DFT results

We ran r²SCAN+rVV10 on the reaction N-H* + SiMe2(NMe2)2 → N-SiMe2(NMe2)* + HNMe2 (SiMe2(NMe2)2 = bis(dimethylamino)dimethylsilane) on a-Si3N4 surface bearing 4.3 NH2 groups and 4.3 NH groups per nm² (1.16 nm² cell) (remark: its edge-sharing tetrahedra may be unusually reactive; one patch of a glass that a learned potential made; the slab has a lower form) and found that its length of the new Si-N bond in the product is 1.75 Å.
We ran r²SCAN+rVV10 on the reaction N-H* + SiH(NMe2)3 → N-SiH(NMe2)2* + HNMe2 (first ligand exchange) on Si(100)-(2×1), with one NH2 and one H on each dimer, and every NH2 on the same side of the row (1.18 nm² cell) and found that its length of the new Si-N bond in the product is 1.72 Å.
When the reaction OH* + benzotriazole → C6H4N3* + H2O on a-SiO2 with an OH site density of 4.1 sites/nm² (1.45 nm² cell) is calculated with r²SCAN+rVV10 (remark: one patch of a glass that a learned potential made; the slab has a lower form), the length of the new Si-N bond in the product is 1.78 Å.
We ran r²SCAN+rVV10 on the reaction N-H* + Si2H6 → N-SiH3* + SiH4 on amorphous Si2N2O substrate exposing 1.7 NH2, 3.4 OH and 3.4 NH sites per square nanometer (1.18 nm² cell) (remark: its edge-sharing tetrahedra may be unusually reactive; one patch of a glass that a learned potential made; the slab has a lower form) and found that its length of the new Si-N bond in the product is 1.73 Å.